ZrSnS3Se (C2/m) by DFT (PBEsol) (remark: without LO-TO splitting) → top zone-centre optical mode 314 cm^-1
ζ′-Au5Sn, at 5 GPa by HSE06 hybrid DFT (remark: without LO-TO splitting) → top zone-centre optical mode 145 cm^-1
Sn3GeS2Se6 (P3m1) by rVV10 (remark: without LO-TO splitting) → top zone-centre optical mode 296 cm^-1
NbSiAs (P4/nmm) by PET-MAD-S 1.6 (machine-learned potential) (remark: without LO-TO splitting) → top zone-centre optical mode 389 cm^-1